At the r2SCAN+rVV10 level, the reaction Ge-Ge + HF → Ge-F + H-Ge of one molecule with one Ge-Ge bond in GeSe (amorphous) (products, typical 2.55 Å Ge–Ge bond, attacked Ge bonded to 2 Se and 2 Ge, the Ge that leaves bonded to 3 Se and 1 Ge at 105°, 115° and 132° to the bond) (remark: a learned potential made the glass) shows a distance from the attacked Ge to the leaving Ge of 3.87 Å, a distance from the attacked Ge to the molecule's F of 1.79 Å, a distance from the molecule's F to the transferred H of 2.22 Å and a distance from the leaving Ge to the transferred H of 1.52 Å.